Calculated properties

Formula  Space group  Case  Theory  Result
orthorhombic CaBiGaB2O7  No. 35  -  r²SCAN  NLO coefficient d_powder 1.20 pm/V; maximum SHG coefficient d for parallel pump and harmonic polarizations 2.11 pm/V; Miller's delta 0.049 pm/V
BaSrTa2O7  Immm  -  r²SCAN  Ba a-axis RMS displacement at 298 K 0.079 Å; RMS atomic displacement (Ba, b axis, 298 K) 0.081 Å; rms displacement of Ba along c at 298 K 0.105 Å; Sr a-axis RMS displacement at 298 K 0.077 Å; RMS atomic displacement (Sr, b axis, 298 K) 0.082 Å; rms displacement of Sr along c at 298 K 0.091 Å
monoclinic Ga2Al2GeO8  No. 12  -  r²SCAN  position of the strongest Raman peak 845 cm⁻¹; percent of the area under the Raman spectrum due to the strongest band 22; Raman efficiency dS/dΩ of the most intense line 32 ×10⁻⁹ per cm per sr; total Raman efficiency S_tot 140 ×10⁻⁹ per cm per sr; directionally averaged high-frequency permittivity 3.31
orthorhombic Hg(NH2)Cl (mercuric amidochloride)  No. 51  conduction-band electrons  HSE06 + SOC  Seebeck coefficient at room temperature and a carrier concentration of 1e+18 cm⁻³ -425 μV/K; Seebeck coefficient at room temperature and a carrier concentration of 1e+19 cm⁻³ -232 μV/K; Seebeck coefficient at room temperature and a carrier concentration of 1e+20 cm⁻³ -78 μV/K
Ba3MgTa2O9  P-3m1  holes  HSE06 + SOC  max. power factor/τ (T = 300 K) 34 ×10¹⁰ W/(m K² s); max. power factor/τ (T = 600 K) 53 ×10¹⁰ W/(m K² s); max. power factor/τ (T = 900 K) 60 ×10¹⁰ W/(m K² s)
tetragonal MnAlSi  No. 107  holes  HSE06 + SOC  Seebeck coefficient at 900 K and a carrier concentration of 1e+18 cm⁻³ 804 μV/K; Seebeck coefficient at 900 K and a carrier concentration of 1e+19 cm⁻³ 606 μV/K; Seebeck coefficient at 900 K and a carrier concentration of 1e+20 cm⁻³ 409 μV/K; Seebeck coefficient at 900 K and a carrier concentration of 1e+21 cm⁻³ 222 μV/K
monoclinic ZnSn2F6  No. 14  conduction-band electrons  r2SCAN + SOC  Seebeck coefficient at 900 K and a carrier concentration of 1e+18 cm⁻³ -732 μV/K; Seebeck coefficient at 900 K and a carrier concentration of 1e+19 cm⁻³ -534 μV/K; Seebeck coefficient at 900 K and a carrier concentration of 1e+20 cm⁻³ -337 μV/K; Seebeck coefficient at 900 K and a carrier concentration of 1e+21 cm⁻³ -149 μV/K
rhombohedral MgMn2(BO3)2  No. 148  at 300 K  r2SCAN+U  lattice thermal conductivity κ_L 4.6 W/mK; lattice contribution to thermal conductivity in the isotopically pure limit 4.7 W/mK; lattice thermal conductivity at a crystallite size of 100 nm 3.5 W/mK; thermal diffusivity α (lattice only) 1.6 mm²/s; isochoric volumetric heat capacity 2.79 MJ/(m³ K); heat-capacity-weighted anharmonic linewidth (% of frequency) 2.8
orthorhombic Ba5In4Te4S7  No. 44  -  r2SCAN+rVV10  phonon cutoff frequency 356 cm⁻¹; highest LO phonon frequency at Γ 356 cm⁻¹; phonon band centre 138 cm⁻¹; Debye characteristic temperature from the first moment of the phonon spectrum 265 K; largest phonon DOS gap 22 cm⁻¹; phonon zero-point energy E_ZP 25.7 meV atom⁻¹
monoclinic GaVO3  No. 11  -  r2SCAN+U and HSE06  ion-clamped dielectric constant 3.91; lattice contribution to the permittivity ε_latt 6.02; RI 1.98; birefringence 0.155; reflectance in the transparent region below the gap 0.108; high-frequency polarizability α_∞ 6.68 Å³ per formula unit
La3GaO6  Cmc21  electrons  r2SCAN + SOC  Seebeck coefficient at room temperature and a carrier concentration of 1e+18 cm⁻³ -440 μV/K; Seebeck coefficient at room temperature and a carrier concentration of 1e+19 cm⁻³ -247 μV/K; Seebeck coefficient at room temperature and a carrier concentration of 1e+20 cm⁻³ -90 μV/K; Seebeck coefficient at room temperature and a carrier concentration of 1e+21 cm⁻³ -22 μV/K
CsCl-type NdTl  -  -  r²SCAN  room-temperature resistivity 37.0 μΩ·cm
CaMnP2O7  P-1  at 600 K  r2SCAN+U  lattice thermal conductivity along the a axis within a single 100 nm grain 1.5 W/mK; lattice thermal conductivity κ_L of an individual 100 nm crystallite along the b axis 1.3 W/mK; lattice thermal conductivity along the c axis within a single 100 nm grain 1.6 W/mK
monoclinic Mg2CdO3  No. 9  -  r²SCAN  position of the strongest Raman peak 441 cm⁻¹; percent of the area under the Raman spectrum due to the strongest band 14; Raman efficiency dS/dΩ of the most intense line 20 ×10⁻⁹ per cm per sr; total Raman efficiency S_tot 140 ×10⁻⁹ per cm per sr; directionally averaged high-frequency permittivity 3.50
monoclinic SnH5C2PO3  No. 9  -  r2SCAN+rVV10 and r2SCAN  position of the strongest Raman peak 3009 cm⁻¹; percent of the area under the Raman spectrum due to the strongest band 20; Raman efficiency dS/dΩ of the most intense line 140 ×10⁻⁹ per cm per sr; total Raman efficiency S_tot 710 ×10⁻⁹ per cm per sr; directionally averaged high-frequency permittivity 2.96
orthorhombic LaTaO4 (lanthanum tantalate)  No. 36  conduction-band electrons  r2SCAN + SOC  max. power factor/τ (T = 300 K) 12 ×10¹⁰ W/(m K² s); max. power factor/τ (T = 600 K) 30 ×10¹⁰ W/(m K² s); max. power factor/τ (T = 900 K) 46 ×10¹⁰ W/(m K² s)
orthorhombic La2TeO6 (lanthanum orthotellurate)  No. 19  -  r²SCAN  largest ω_LO among the polar modes 726 cm⁻¹
B1 calcium sulfide  -  sulfur 2p3/2 core state  HSE  BE relative to the VBM 159.41 eV
monoclinic LaSiP3  No. 14  -  r²SCAN  per-axis rms displacement of La atoms from equilibrium at 298 K 0.088 Å; per-axis rms displacement of Si atoms from equilibrium at 298 K 0.085 Å; per-axis rms displacement of P atoms from equilibrium at 298 K 0.091 Å
Fe6Ge2Si  P-62m  -  r²SCAN  pressure coefficient of the highest-frequency mode 3.0 cm-1/GPa; mode Grüneisen parameter of the highest-frequency phonon 1.16; minimum mode Grüneisen parameter for frequencies at or above 50 cm-1 1.0; K 172 GPa
monoclinic Mg2C3 (magnesium sesquicarbide)  No. 12  -  r2SCAN + SOC  Seebeck coefficient α at 900 K without doping -488 μV/K
rhombohedral perovskite potassium niobate  -  holes  HSE06 + SOC  Seebeck coefficient at 900 K and a carrier concentration of 1e+18 cm⁻³ 850 μV/K; Seebeck coefficient at 900 K and a carrier concentration of 1e+19 cm⁻³ 652 μV/K; Seebeck coefficient at 900 K and a carrier concentration of 1e+20 cm⁻³ 454 μV/K; Seebeck coefficient at 900 K and a carrier concentration of 1e+21 cm⁻³ 256 μV/K
rhombohedral CaBi2Se4  No. 166  at 300 K  r2SCAN+rVV10  phonon frequency at 50% of cumulative κ_lat (grain size 100 nm) 46 cm⁻¹; phonon frequency at 90% of cumulative κ_lat (grain size 100 nm) 124 cm⁻¹
orthorhombic Y2Te2S  No. 72  at 300 K  r2SCAN+rVV10  percentage ratio of third-order to harmonic forces under classical thermal sampling 18; 4ph percentage of the scattering rate of heat-carrying modes 16; percentage contribution of tunneling to thermal conductivity 9